r²SCAN predicts that Mg at the Σ5 (310)[001] symmetric tilt grain boundary in fcc Al (most stable site, one solute atom per 1.01 nm²) has a shortest Mg-Al distance from the solute of 2.94 Å and a Voronoi volume of the Mg solute of 20.6 Å³.